Simulation summary

Rb₅CoTeO₂ [P4/mmm, No. 123], neutral V_Rb (13-fold site), supercell size: 36 atoms by DFT (LDA) → net spin magnetization integrated over the cell 8.999 μB, highest spin moment of any atom 1.876 μB